Calculated properties

## Y-Ir-Pd compound Y2IrPd (Fm-3m)
DFT-r2SCAN results
shear modulus: 41.2 GPa
Young's modulus: 111 GPa
Poisson ratio: 0.34
density: 9.63 g/cm³
hydrostatic bulk modulus: 118 GPa
universal anisotropy index: 0.00

## vanadium molybdenum phosphide (VMoP2) (P-3m1)
DFT-r2SCAN results
absorption of a small sphere in water (400 to 700 nm): 12 μm²/μm³
absorption of a small sphere in water (700 to 1350 nm): 4.5 μm²/μm³